{"formula": "orthorhombic Cd1 Mg1 S3 Zn1", "sg": "Imm2", "xc": "PET-MAD-S 1.6 (machine-learned potential)", "average volume per atom [A^3/atom]": 22}
{"formula": "triclinic Ag2 Al1 Ga1 Te6 Zn2", "sg": "P1", "case": "P = 3 GPa", "xc": "r2SCAN", "calculated E_g^dir [eV]": 0.872}
{"formula": "orthorhombic Al3 Cu1 Ni2", "sg": "Cmmm", "xc": "r2SCAN", "unit-cell parameter a [Å]": 4.070, "b lattice parameter [Å]": 12.22, "cell parameter along the c axis [Å]": 2.914, "mass density [g/cm3]": 6.000, "average nearest-neighbor distance [Å]": 2.481, "min. Al–1NN distance [Å]": 2.472}
{"formula": "monoclinic S2 Se1 Te1 Zn4", "sg": "Cm", "case": "under uniaxial strain of +3.6% in the [100] direction", "xc": "PBEsol", "strain-induced change in total energy [meV per atom]": 6.860, "σ (uniaxial, tension positive) [GPa]": 2.801}
{"formula": "Hf3ZrS8", "sg": "C2/m", "xc": "r2SCAN", "mass density [g/cm3]": 5.483, "average nearest-neighbor distance [Å]": 2.514, "unit-cell parameter a [Å]": 11.57, "b lattice parameter [Å]": 7.398, "cell parameter along the c axis [Å]": 6.248, "∠(a, c) of the conventional cell [deg]": 90.03}
{"formula": "tetragonal Ca1 Fe1 O4", "sg": "I4_1/a", "xc": "PBEsol", "average volume per atom [A^3/atom]": 12}
{"formula": "tetragonal Ca1 O4 Os1", "sg": "I4_1/a", "xc": "HSE06", "remark": "doubtful: two programs disagree under PBEsol", "average Os-site bond length (4 nearest neighbors) [Å]": 1.786}
{"formula": "monoclinic Pd5 Ta1", "sg": "C2/m", "xc": "optB86b-vdW", "remark": "doubtful: it includes the strain energy of another functional's geometry", "E_f [eV per atom]": -0.4}